Calculated properties

Calculations on AlPd2La2 in No. 71 with DFT-r2SCAN yield a net magnetic moment μ of 0.00 Bohr magnetons per atom.
Calculations on AlGeSe in No. 166 with G₀W₀@r2SCAN yield a calculated minimum direct gap minus fundamental gap from G0W0, excluding exciton binding of 0.03 eV.
Calculations on Ga3VO7 in R3m with DFT-r2SCAN yield an ion-clamped dielectric constant of 3.88, a min. optical phonon freq. (Γ point) of 37 cm-1 and a highest optical phonon frequency for q → 0 including the nonanalytic term of 1042 cm-1.
With r2SCAN+rVV10, we obtain for SnTe in Pnma (remark: without LO-TO splitting) a maximum zone-center phonon frequency (no LO-TO splitting) of 149 cm-1.
Calculations on Os2MnZr3 in No. 123 with DFT-r2SCAN yield a shear modulus G of 76 GPa and a Young's modulus of 193 GPa.
Calculations on Al6Cu6Th in No. 71 with DFT-r2SCAN yield a hyperbolic bandwidth of 0.00 eV, a C* value in CIELAB colour space of 1, a L* of 83, an a* (+ red, − green) of 0.00, a b* of 1 and a smallest principal plasma frequency ħω_p of 4.92 eV.
Calculations on Cd2HgMgSe4 in No. 121 with DFT-r2SCAN yield an EPC constant λ at a p-type doping level of 0.1 holes/atom (r2SCAN) of 0.30, a logarithmic average frequency of the Eliashberg function α²F(ω) from r2SCAN with 0.1 doped holes per atom of 6.1 meV, an anisotropic Tc at a doping of 0.1 holes per atom (r2SCAN) of 0.0 K and a superconducting Tc at 0.1 holes/atom (r2SCAN) of 0.0 K.
Calculations on a (010)-oriented surface of ZrSc4O in No. 15 with DFT-r2SCAN yield an electron work function of 3.41 eV.
With rev-vdW-DF2, we obtain for IrSr3 in No. 62 a formation energy from the elements of -0.20 eV per atom.
With r2SCAN+rVV10, we obtain for a (112)-oriented surface of In5Te3 in No. 63 an electron work function of 4.47 eV.
With HSE06+D3, we obtain for Ge2Te3 in No. 162 a 4ph share of the total scattering rate of heat-carrying phonons at 300 K (HSE06 phonon BTE) of 6.0 % and a MFP below which phonons contribute 50% of κ_lat at 300 K (HSE06, BTE) of 22.8 nm.
Calculations on Cd4TeS3 in I-42m with r2SCAN+rVV10 yield a formation energy from the elements of -0.70 eV per atom.
With DFT-HSE06, we obtain for Y5ScN6 in C2/m a formation energy from the elements of -1.82 eV per atom.
With AMSET without the carriers' screening of phonons (r2SCAN's bands fitted to HSE06's, with spin-orbit coupling), we obtain for ternary skutterudite Rh2Ge3Se3 in R-3 a relative contribution of polar optical phonons to hole scattering in the pure crystal at 600 K of 98 %, a thermoelectric power factor (PF) anisotropy ratio, best/worst axis, with hole doping optimized for the best axis (AMSET, T = 600 K) of 1.1, a peak thermoelectric power factor (PF) for holes along the most favorable axis calculated with AMSET at 600 K of 12.2 μW/(cm K²), an electrical conductivity σ computed with AMSET for 10¹⁹ cm⁻³ hole doping at 600 K of 219 S/cm and a μh (p = 10¹⁹ cm⁻³, 600 K, AMSET) of 137 cm²/(V s).
With Boltzmann equation in the hybrid HSE06, with Cu's mass set to 24, we obtain for NiCu2SiO5 in No. 12 (temperature: 300, grain: 20, mass of: Cu, mass: 24.0) (remark: without scattering by spins) a b-axis lattice thermal conductivity κ_lat at 300 K with mass substitution on one element (HSE06, phonon BTE) of 5.66 W/m·K, a κph parallel to c at 300 K from the Peierls–Boltzmann equation at the HSE06 level, with one element assigned a different mass of 8.42 W/m·K and a mean LTC at 300 K and 20 nm grain size from BTE calculations with the HSE06 hybrid functional after changing one element's atomic mass of 2.63 W/m·K.
With DFT-r2SCAN, we obtain for GaLa4Si3 in No. 25 a net magnetic moment μ of 0.00 Bohr magnetons per atom.